Calculated properties

With LDA, we obtain for the (100) surface of monoclinic PdGeBi (#12) (8.8 Å film) a DOS within ~0.2 eV of E_F of 0.385 states/eV per atom.